VGe (P213), on the lattice of TaGe
functional: LAK
density of states within about 0.2 eV of the Fermi level: 0.605 states/eV per atom

Mg2ScPd3 (P4/mmm)
functional: r²SCAN
density of states within about 0.2 eV of the Fermi level: 0.445 states/eV per atom

NiAu4Cd (P4/mmm)
functional: LDA
density of states within about 0.2 eV of the Fermi level: 0.453 states/eV per atom

ordered AuIn0.5Al1.5 (P-4m2)
functional: GGA-PBEsol
density of states within about 0.2 eV of the Fermi level: 0.288 states/eV per atom
shear modulus (Hill average): 29.65 GPa
Young's modulus (Hill average): 81.29 GPa
elastic constant C11: 139.0 GPa
elastic constant C12: 83.68 GPa
elastic constant C13: 91.74 GPa

Hf2ZrTiSi2 (Fmm2)
functional: TM
density of states within about 0.2 eV of the Fermi level: 0.464 states/eV per atom

TiPtAg (I4mm)
functional: SCAN+rVV10
density of states within about 0.2 eV of the Fermi level: 0.422 states/eV per atom
mean Fermi velocity: 4.086 10⁵ m/s

HfSn2 (I4/mmm)
functional: BEEF-vdW
density of states within about 0.2 eV of the Fermi level: 0.885 states/eV per atom
mean Fermi velocity: 5.054 10⁵ m/s
Drude plasma energy (mean over directions): 5.817 eV
Drude plasma energy (in the basal plane): 5.879 eV
Drude plasma energy (along c): 5.693 eV
resistivity times mean free path, ρλ (mean over directions): 9.598 10⁻¹⁶ Ω m²

W2CSi (Pmm2)
functional: LAK
density of states within about 0.2 eV of the Fermi level: 0.428 states/eV per atom
mean Fermi velocity: 3.690 10⁵ m/s

HfZr2S2Se2Te2 (Cm), +1.2% biaxial strain in the (001) plane
functional: rSCAN
density of states within about 0.2 eV of the Fermi level: 0.082 states/eV per atom

MoPt2Co (P4/mmm)
functional: LDA
density of states within about 0.2 eV of the Fermi level: 1.178 states/eV per atom
mean Fermi velocity: 3.205 10⁵ m/s
spin polarisation near the Fermi level: -48.09 %
largest spin moment on one atom: 1.692 μB

LaNiAl (P-62m)
functional: r2SCAN+rVV10+SOC
density of states within about 0.2 eV of the Fermi level: 0.708 states/eV per atom

Cu5Sb (C2/m)
functional: GGA-PBEsol
density of states within about 0.2 eV of the Fermi level: 0.281 states/eV per atom